Calculated properties

| Crystal | System | Functional | Remark | Result |
|---|---|---|---|---|
| SnF4(001) slab | ligand transfer F* + AlCl2(CH3) → Cl* + AlFCl(CH3), which hands Cl to a top Sn atom (originally bonded to 6 F), in-plane supercell area: 1.65 nm2 | ωB97M-V//r²SCAN+rVV10 | r2SCAN+rVV10 missed its lab check on barriers; a higher saddle may lie on the way | ΔE‡ relative to the adsorbed state 0.27 eV; energy of the TS referenced to the separated reactants -0.98 eV; reverse reaction barrier with the products still adsorbed 0.71 eV; max_(i<j) (E_j − E_i) along the reaction path, including desorption 1.09 eV |
| (111) surface of germanium with every outermost atom terminated by a single hydrogen atom | etch step (*Ge)SiH3 + HCl(g) → *GeH + SiH3Cl(g) (HCl breaking the last Si-Ge back bond), lateral cell size: 1.25 nm² | RPBE//r²SCAN+rVV10 | r2SCAN+rVV10 missed its lab check on barriers | intrinsic activation barrier (referenced to the adsorbed reactants) 1.52 eV; ΔE‡ measured from the separated reactants 1.57 eV; E(TS) − E(adsorbed products) 2.02 eV; ΔE_overall (maximum of later-state minus earlier-state energy, incl. desorption) 1.57 eV |
| β-Si3N4(0001) with 6.0 F and 6.0 NH per nm² | etch step (*N)2(*NH)SiF + HF(g) + HF(g) → (*N)(*NH)SiF2 + *NH + HF(g) (HF breaking the Si-N back bond (to *N), with a second HF as the proton's relay), 1.50 nm² cell | rev-vdW-DF2//r²SCAN+rVV10 | r2SCAN+rVV10 missed its lab check on barriers; the saddle may be that of another motion | intrinsic activation barrier (referenced to the adsorbed reactants) 0.86 eV; ΔE‡ measured from the separated reactants 0.20 eV; ΔE_overall (maximum of later-state minus earlier-state energy, incl. desorption) 0.89 eV |
| otherwise clean Si(001)-2×1, strained by +3.0% in its plane | reaction PH2* → PH* + H* (decomposition of an adsorbed fragment; the group's H moves to a surface Si atom that is two bonds from its site, and its P atom bonds to a surface Si atom that is two bonds from its site) at the two atoms of one dimer (Si-PH2 and Si-H), 2.51 nm² cell | rev-vdW-DF2//r²SCAN+rVV10 | r2SCAN+rVV10 missed its lab check on barriers; a bare dimer is flat rather than buckled in some state; a spin crossing wasn't calculated; its electronic state is in doubt; on this stretched face a flat dimer may be lower | E_a,fwd, largest local-minimum-to-saddle rise 1.10 eV |
| SiO2 (amorphous) with 2.1 × 10¹⁴ OSiMe3/cm² and 2.1 × 10¹⁴ OH/cm² | etch step (*O)3Si(OSi(CH3)3) + HF(g) + HF(g) → (*O)3SiF + HF(g) + Si(CH3)3(OH)(g) (HF replacing OSi(CH3)3, with a second HF as the proton's relay), at the silicon atom originally bound to oxygen at 1.59, 1.61, 1.65 and 1.65 Å, with the 1.59 Å bond being cleaved, 1.45 nm² slab model | HSE06-D3(BJ)//r²SCAN+rVV10 with a CCSD(T) cluster correction | r2SCAN+rVV10 missed its lab check on barriers; one patch of a glass that a learned potential made; one site of one small amorphous model | intrinsic activation barrier (referenced to the adsorbed reactants) 1.21 eV; ΔE‡ measured from the separated reactants 0.36 eV; ΔE_overall (maximum of later-state minus earlier-state energy, incl. desorption) 1.21 eV |
| otherwise uncovered (10-10) surface of AlN | reaction Al(CH3)3(g) + NH2* → NH(Al(CH3)2)* + CH4(g) (exchange with a surface group; the two bonds swap partners) at a surface Al atom, with an H-terminated N neighbour, 1.23 nm² supercell | rev-vdW-DF2//r²SCAN+rVV10 | not checked against measurements | transition-state energy relative to the adsorbed state 1.62 eV; apparent barrier referenced to separated reactants -0.48 eV; reverse activation barrier measured from the adsorbed final state 2.20 eV |
| fluorinated α-Al2O3(0001), θ(F) = 15.3 nm⁻² | ligand transfer F* + Si(CH3)3(OCH3) → OCH3* + SiF(CH3)3, which hands OCH3 to a top Al atom (originally bonded to 3 O and 3 F), in-plane supercell area: 1.37 nm2 | rev-vdW-DF2//r²SCAN+rVV10 | r2SCAN+rVV10 missed its lab check on barriers; a surface atom is also pulled from its site | ΔE‡ relative to the adsorbed state 2.24 eV; energy of the TS referenced to the separated reactants 1.88 eV; reverse reaction barrier with the products still adsorbed 0.69 eV |
| otherwise H-terminated 4H-SiC(0001) | reaction H(g) + SiH2Cl* → SiH2* + HCl(g) (abstraction by a radical) at a surface Si atom, with an H-terminated Si neighbour, 0.98 nm² supercell | RPBE//r²SCAN+rVV10 | r2SCAN+rVV10 missed its lab check on barriers | transition-state energy relative to the adsorbed state 0.28 eV; apparent barrier referenced to separated reactants 0.31 eV; reverse activation barrier measured from the adsorbed final state 0.73 eV; ΔE‡_overall, largest rise from any state to a subsequent one, desorption step included 0.31 eV |
| otherwise H-covered GaN(0001) | reaction N2H4(g) + Cl* → N2H3* + HCl(g) (exchange with a surface group; the molecule's H atom bonds to the surface group's Cl atom, and the rest of the molecule stays on the surface) at a surface Ga atom, H on three top atoms in four, a neighbouring Ga bears H, 1.05 nm² cell | RPBE//r²SCAN+rVV10 | not checked against measurements; the barrier may be largely the molecule's release from another site; the products lie above the transition state; the saddle covers only part of the step | transition-state energy relative to the adsorbed state 0.35 eV; apparent barrier referenced to separated reactants -0.82 eV; ΔE‡_overall, largest rise from any state to a subsequent one, desorption step included 1.59 eV |
| otherwise H-covered diamond(110) | reaction Br* + H* → HBr(g) (recombinative desorption) at two bonded surface atoms (C-Br and C-H), 1.07 nm² cell | ωB97M-V//r²SCAN+rVV10 with a CCSD(T) cluster correction | r2SCAN+rVV10 missed its lab check on barriers; a higher saddle may lie on the way; a lower path may exist; the products lie above the transition state; the saddle covers only part of the step; the saddle may be that of another motion; the surface rearranged as it relaxed | forward reaction barrier, E_a,fwd 2.14 eV |
| non-crystalline HfAl2O5 | reaction Hf-O + NH3 → Hf-NH2 + H-O of one molecule with one Hf-O bond, for the bond with the lowest-energy transition state found | rev-vdW-DF2 on r²SCAN+rVV10 geometries | barely checked against measurements; a learned potential made the glass; probably about 0.2 eV too low, to judge by coupled cluster on molecules; the search is unsure in glasses with a metal; the molecule may have easier ways to react; the attacked bond doesn't fully break; a higher saddle may lie on the way | reaction barrier measured from the molecule's most stable state beside the bond 0.48 eV |
| hydroxylated cubic bixbyite In2O3(111) with 3.4 bridging OH groups per nm² | reaction O-H* + InBr3 → O-InBr2* + HBr (first ligand exchange), 1.78 nm² simulation cell | r²SCAN+rVV10 | this method missed its lab check on barriers; the saddle may be that of another motion | transition-state energy relative to the adsorbed state 2.05 eV; apparent barrier referenced to separated reactants -0.61 eV; backward barrier from an intermediate 0.35 eV; ΔE‡_overall, largest rise from any state to a subsequent one, desorption step included 2.36 eV |